With r2SCAN, we obtain for diffusion of Re along the Σ3 (111) symmetric tilt grain boundary with a [1-10] tilt axis in bcc Mo (remark: this method missed its lab check) an energy of substitutional Re relative to the lowest-energy Re configuration there of 0.00 eV, a ΔE(Re_Mo–V_Mo) vs. the lowest-energy Re configuration there of 0.93 eV and a relative stability of the Re interstitial/interstitialcy (energy above the lowest-energy Re state there) of 1.06 eV.